Simulation summary

Task: estimate the LDA result for Ta<sub>3</sub>Pd<sub>2</sub> [I4/mmm] (+2% biaxial strain in the (001) plane).
Answer: electronic density of states near the Fermi level (within about 0.2 eV) 0.722 states/eV per atom and average in-plane normal stress (+ tensile, − compressive) 6.138 GPa

Q: What does PET-MAD-S 1.6+D3(BJ) (machine-learned potential) give for selenium [C2/m]?
A: The softest optical mode frequency at q = 0 (negative if unstable) is -85.53 1/cm.

Q: What does HISS give for KAg3ZrSe4 [P-43m] (+1.6% uniaxial strain along [110])?
A: The calculated bandgap energy is 2.4 eV.

Task: estimate the Hartree-Fock result for NaSbSe2 [R-3m] (-1.5% biaxial strain in the (11-20) plane) (remark: without LO-TO splitting).
Answer: ω<sub>max</sub>(Γ) 207 1/cm

Task: estimate the evGW0@r2SCAN result for calcium hafnate [Cmcm].
Answer: calculated bandgap energy 5.3 eV

Task: estimate the mBEEF result for KCl2 [I4/mmm].
Answer: volume 34 A^3/atom

Q: What does MN12-L give for CaZn7O8 [P3m1]?
A: The effective mass of electrons is 0.19 m0.

Q: What does PBEsol give for Mg<sub>2</sub>Hg<sub>4</sub>Se<sub>5</sub>S [Cm] (-0.75% biaxial strain in the (100) plane)?
A: The calculated smallest direct gap is 0.260 eV.

Q: What does PET-OMAD-S (machine-learned potential) give for Zr<sub>2</sub>Zn<sub>2</sub>GaSn [P-6m2]?
A: The ΔE<sub>f</sub> is -0.4 eV atom⁻¹.

Q: What does HSE03 give for Mo2C [P-3m1]?
A: The calculated bandgap energy is 0.0 eV.
Measurements on MoC0.5 (alloy, β, hexagonal, P63/mmc) find a band gap of 0 eV (a metal, no gap).

Task: estimate the r2SCAN+D3(BJ)-ATM result for AlInNb2O8 [P2] (remark: doubtful).
Answer: harmonic average of the effective mass of holes over crystal directions 1.819 m0

Task: estimate the PBEsol result for CdIn<sub>2</sub>SnO<sub>6</sub> [R3] (+3% uniaxial strain along [1-100]).
Answer: volume 13 A^3/atom